According to r²SCAN, ordered Mg$_{0.5}$Cd$_{0.5}$O [No. 123] (remark: doubtful) has an energy relative to the composition-weighted average of MgO and CdO in their Fm$\bar{3}$m forms of 166.9 meV per atom.
According to GGA-PBEsol, ordered Mg$_{0.25}$Cd$_{0.75}$O [No. 221] (remark: doubtful: the cell and its end members may not have kept one structure) has an energy relative to the composition-weighted average of MgO and CdO in their Fm$\bar{3}$m forms of 87.82 meV per atom.
At the GGA-PBE level, ordered Mg$_{0.75}$Cd$_{0.25}$O [No. 221] (remark: doubtful: it includes the strain energy of another functional's geometry) shows an energy relative to the composition-weighted average of MgO and CdO in their Fm$\bar{3}$m forms of 120.7 meV per atom.